Calculated properties

Within GGA-PBEsol, a neutral Sb monovacancy (site 8 of 8) in InGa3Sb4 in R3m, No. 160 (48-atom supercell, referenced to the pure elements) (remark: doubtful) is found to have a formation energy of 2.7 eV.